Task: estimate the r²SCAN result for PbZrO₃ (001) (space group #55) (terminated by O over O and 2 Zr, from the bulk band edges).
Answer: E_vac − E_CBM 2.04 eV

Q: What does r²SCAN give for a randomly substituted solid solution of ZnSiAs₁.₇₈₁P₀.₂₁₉ (space group #122)?
A: The formation energy per atom is -0.29 eV/atom.

Q: What does HSE give for Rb₈Fe₂O₇ (110) (space group #14) (terminated by Rb over Rb, from the bulk band edges)?
A: The valence band maximum below the vacuum level is 2.79 eV.

Q: What does HSE give for a native scandium interstitial in Sc₂Mo₃O₁₂ (space group #60)?
A: The (+3/+2) defect level above the top of the valence band is 3.26 eV and the (+3/+2) defect level below the bottom of the conduction band is 1.88 eV.

Task: estimate the r2SCAN with HSE06 band edges result for a missing phosphorus atom in Ca₃InP₃ (space group #62) (4c position, (x, y, z) = (0.25, 0.25, 0.63), growth chemical potentials minimizing the defect's E_form) (remark: further charges may be stable).
Answer: energy of formation for net charge +3 with the electron chemical potential at the VBM -0.07 eV, energy of formation for net charge +2 with the electron chemical potential at the VBM 0.21 eV, energy of formation for net charge +1 with the electron chemical potential at the VBM 0.24 eV, energy of formation for net charge 0 with the electron chemical potential at the VBM 1.87 eV and energy of formation for net charge -1 with the electron chemical potential at the VBM 4.04 eV

Task: estimate the HSE result for tetragonal SrZrO₃ (001) (terminated by SrO over ZrO₂, from the bulk band edges).
Answer: E_vac − E_CBM -0.17 eV

Q: What does r²SCAN give for Ta₃Mo₅ (013) (space group #71) (terminated by a half-occupied layer of Ta over Ta and Mo)?
A: The surface energy σ is 3.53 J/m^2.

Task: estimate the r2SCAN with HSE06 band edges result for a europium-on-calcium substitution in Ca₂ZrTiSi₂O₁₀ (space group #2) (remark: further charges may be stable).
Answer: unpaired electron number in the q = +1 state 6 and unpaired electron number in the q = 0 state 7

Q: What does HSE give for vacancy-assisted diffusion of substitutional nitrogen on oxygen sites in Y₂O₃ (bixbyite, singly negative) (remark: At the highest saddle the closed shell isn't the lowest electronic state; this method missed its lab check)?
A: The energy barrier for migration in three dimensions is 2.62 eV.

Q: What does HSE give for C₂₄H₃₂CuN₄O₆ (100) (space group #2) (terminated by H (out of CH₃) over H (out of CH₂), CH (out of CH₂), H, CO, CH₂ (out of CH₃) and H, from the bulk band edges)?
A: The E_vac − E_CBM is 2.17 eV.

Q: What does r²SCAN give for α-PbO2-type SnO₂ (023) (terminated by SnO₂ over SnO₂)?
A: The filled surface-state position with respect to the VB maximum is 0.24 eV and the directionally averaged tensile surface stress is 0.8 N/m.

Q: What does r2SCAN+U give for the (100) surface of Fe3Si2O8 (space group P21/c) (ending in O over FeSiO2)?
A: The site-projected magnetic moment of the outermost Fe atoms is 3.87 Bohr magnetons.

Task: estimate the HSE result for interstitial H in Ti2Rh2SbAs (space group Pm).
Answer: (+1/-1) defect level above the top of the valence band 0.89 eV and (+1/-1) defect level below the bottom of the conduction band 0.60 eV

Task: estimate the r²SCAN result for Ni₂Pt₃Zn (103) (space group #123) (terminated by Ni₂Pt₃Zn over Ni₂Pt₃Zn).
Answer: surface energy σ 1.63 J/m^2

Q: What does r2SCAN with HSE06 band edges give for a lanthanum-on-calcium substitution in CaAl₄S₇ (space group #31) (optimal growth conditions for forming the defect) (remark: further charges may be stable)?
A: The energy of formation for net charge +1 with the electron chemical potential at the VBM is -2.49 eV.

Q: What does r²SCAN give for CaRh₂Si₂ (101) (space group #139) (terminated by a half-occupied layer of Ca over Rh)?
A: The directionally averaged tensile surface stress is 1.1 N/m.